According to PET-MAD-S 1.6 (machine-learned potential), MoWB (Cmcm) has a Voigt–Reuss–Hill shear modulus of 133.4 GPa, a polycrystalline Young's modulus (Hill) of 336.4 GPa, an isotropic Poisson ratio (VRH) of 0.261, a polycrystalline longitudinal sound velocity of 5.599 km/s, a polycrystalline shear wave velocity of 3.186 km/s and a Debye temperature Θ$_D$ from the average sound velocity of 457.6 K.

At the MACE-MPA-0 (machine-learned potential) level, NbRu$_2$Cu (P4/mmm) (remark: doubtful: it relaxed to a cell whose proportions differ from the given one's by over 8%) shows a Voigt–Reuss–Hill shear modulus of 90.64 GPa, a polycrystalline Young's modulus (Hill) of 243.0 GPa, a c$_{11}$ of 363.3 GPa, a c$_{12}$ of 134.1 GPa, a c$_{13}$ of 249.8 GPa and a c$_{33}$ of 339.5 GPa.